Computed values

[DFT (PBEsol)] GaAl₅As₄Sb₂ (space group P1), silicon incorporated on the aluminum sublattice (Si_Al) (site 3 of 5), site fraction 1/10 (remark: doubtful): total spin moment ms of the cell = 0.103 μB, maximum local spin moment = 0.014 μB
[r2SCAN+rVV10] (0001) MgSiO₃ ilmenite surface, t_film = 9.1 Å: IP = 5.49 eV
[DFT-LDA] (100) Li₃PS₄ surface (space group I4̄2m), t_film = 14.0 Å: electron affinity = 3.76 eV
[PET-OMat-S (machine-learned potential)] Ag₄Ga₄S₆TeSe (space group P1): V/N = 23.6 Å³ per atom
[DFT (PBEsol)] cuprostibite (Cu₂Sb), magnesium incorporated on the copper sublattice (Mg_Cu) (12-fold site), site fraction 1/16: substitution energy E_sub = 0.14 eV
[DFT (PBE)] stishovite (SiO₂) (space group P4₂/mnm), (001) facet, t_film = 9.4 Å (remark: doubtful: it includes the strain energy of another functional's geometry): surface energy σ = 2.51 J/m^2 [experiment: SiO2 (phase not stated): mean surface energy 0.307 J/m² (silica)]
[r2SCAN meta-GGA] (110) Ni₂Cu₃ surface (space group I4/mmm), t_film = 5.3 Å: WF = 4.82 eV
[DFT (PBEsol)] (110) chalcopyrite AgGaSe₂ surface, t_film = 4.2 Å: electron affinity = 3.79 eV
[PBE+D3(BJ)] (110) B2 CsI surface, t_film = 9.6 Å: electron affinity = 1.48 eV [experiment: CsI (Pm-3m): electron affinity 0.1 eV]
[HSE03] ilmenite NiTiO₃ (space group R3̄) (remark: not the ground state): calculated band-gap energy = 3.45 eV
[PET-OMat-S+D3(BJ) (machine-learned potential)] (001) IrCoSi₂ surface (space group P2₁), t_film = 9.3 Å: surface energy σ = 2.22 J/m^2
[DFT (PBEsol)] SnO₂, slab model of the (110) surface, ~7 Å thick: calculated minimum vertical band gap = 1.579 eV
[DFT (PBE)] HfZr2TiN4 (space group R3m), neutral Hf vacancy, 32-atom cell, from the pure elements (remark: doubtful: it includes the strain energy of another functional's geometry): E_form = 2.67 eV
[DFT (PBE)] TaVO₅ (space group Pmm2), nitrogen incorporated on the oxygen sublattice (N_O) (site 3 of 6), N doping level: 5% (remark: doubtful: the moment doesn't fit the electron count, so bands are partly filled on this k-mesh): total spin moment ms of the cell = 0.875 μB, maximum local spin moment = 0.320 μB
[r2SCAN meta-GGA] Mn₂Fe₃, slab model of the (001) surface, thickness ≈ 13 Å, indexed as {310} in the underlying cubic cell, Co substituted for the outermost Mn: D(E) averaged from about 0.2 eV below to about 0.2 eV above EF = 0.826 states/eV per atom, DOS spin polarization near EF = 13.34 %, maximum local spin moment = 2.975 μB
[r2SCAN meta-GGA] (112̄0) ScIn₂GaN₄ surface (space group R3̄m), t_film = 8.0 Å (remark: doubtful: it includes the strain energy of another functional's geometry): surface energy σ = 2.05 J/m^2
[DFT-LDA] InGaAl₂N₄ (space group P4̄2m), neutral nitrogen-on-aluminum antisite (N_Al), vs. pure elements, 32 atoms/cell (remark: doubtful: it includes the strain energy of another functional's geometry): E_form = 8.41 eV
[PBEsol+D3] PbCdTe₂ (space group R3m): reciprocal of the direction-averaged inverse hole effective mass = 0.399 m0
[PET-OMat-S (machine-learned potential)] HfZrN₂ (space group P6̄m2): V/N = 11.9 Å³ per atom
[MACE-MPA-0+D3(BJ) (machine-learned potential)] (010) CdSbS₂Br surface (space group C2/m), t_film = 3.9 Å: surface energy σ = 0.32 J/m^2
[DFT-LDA] Ta2MoWO11 (space group R3m) (remark: doubtful: it includes the strain energy of another functional's geometry): heat of formation = -2.70 eV/atom
[MACE-MPA-0 (machine-learned potential)] GaBi (space group P4/nmm): V/N = 27.9 Å³ per atom
[DFT (PBEsol)] Be3Zn3Se3TeS2 (space group P31m): V/N = 19.4 Å³ per atom
[DFT (PBEsol)] BaSrTi₂O₆ (space group R3m): heat of formation = -3.27 eV/atom